First-principles data

Calculations on a slab model of the (101) surface of BaCaAsF (slab thickness of about 8 Å, indexed in the ordered cell, Ca atoms nearest the surface replaced with Pb) with sX-LDA yield an electron affinity of 2.88 eV. With HSE06 hybrid DFT, we obtain for a (100) film of TaRuRhGe (about 8 Å thick, with Ir for the outermost Rh) a theoretical band gap of 0.00 eV. With rVV10, we obtain for S substituting for As in arsenic telluride (As$_{2}$Te$_{3}$) (P$\bar{1}$, No. 2) (1 out of 14) a substitution energy of 0.57 eV. Calculations on neutral F in an interstitial position in Pb$_{6}$SSe$_{2}$Te$_{3}$ (P1, No. 1) (24-atom supercell, referenced to the pure elements) with DFT-LDA (remark: doubtful: it includes the strain energy of another functional's geometry) yield a formation energy of -2.34 eV. Calculations on a neutral Pd-on-Ga antisite in MgPdGa (I4mm, No. 107) (27-atom supercell, referenced to the pure elements) with vdW-DF-C09 (remark: doubtful: it includes the strain energy of another functional's geometry) yield a formation energy of -0.24 eV. Calculations on Ag5In3 (P3m1) with r2SCAN meta-GGA yield a lattice constant a of 3.111 Å and a lattice constant c of 19.07 Å. With r2SCAN meta-GGA, we obtain for a Ti$_{2}$TaNb$_{8}$(100) slab (C2/m, No. 12) (t$_{film}$ = 11.6 Å) a density of states within about 0.2 eV of the Fermi level of 1.354 states/eV per atom. Calculations on Au substituting for Ru in Ru$_{2}$FeAl (R$\bar{3}$m, No. 166) (1 out of 16) with DFT (PBEsol) yield a density of states within about 0.4 eV of the Fermi level of 0.745 states/eV per atom, a spin polarisation near the Fermi level of 4.27 %, a net spin moment of the cell of 0.428 μB and a largest spin moment on one atom of 2.831 μB. Calculations on Zn substituting for Ga (next to 1 In, 1 S and 2 Se) in a sheet of InGa$_{3}$Se$_{3}$S (1 out of 12) with r2SCAN meta-GGA (remark: doubtful) yield an ionization energy of 5.89 eV. Calculations on a neutral vacancy on the I sublattice (2-fold site) in a sheet of yttrium iodide (YI$_{3}$) (supercell of 32 atoms) with DFT (PBEsol) yield a theoretical widest gap near the Fermi level of 1.717 eV and a theoretical gap between filled and empty levels of 0.214 eV. Calculations on Hf2Zr2TiN5 (I4mm) with r2SCAN meta-GGA yield a volume of 11.4 Å³/atom. Calculations on RbHgBr$_{3}$ (C2/m, No. 12) with HSE06 hybrid DFT yield a shortest distance between two atoms of 2.566 Å.